tetragonal MgZnF4 [I4_1md, #109] was studied in vdW-DF-cx (remark: doubtful: it includes the strain energy of another functional's geometry), where its mixing enthalpy with respect to P42/mnm MgF2 and P42/mnm ZnF2 equals 1.435 meV/atom.